We ran RPBE ΔSCF on r²SCAN+rVV10 geometries on a surface Cu atom (bonded to 9 Cu, and to N of the adsorbate; 0.2 Å above the adsorbate-free surface's top heavy atom) beside intact adsorbed (3-aminopropyl)triethoxysilane on pristine copper (111) substrate (areal coverage of 0.67 per square nanometer) (remark: its lab check passed, but had no case like this) and found that its Cu 2p3/2 core-level binding energy relative to EF (calibrated against one experimental peak) is 932.53 eV and its XPS chemical shift of Cu 2p3/2 from the substrate component is -0.28 eV.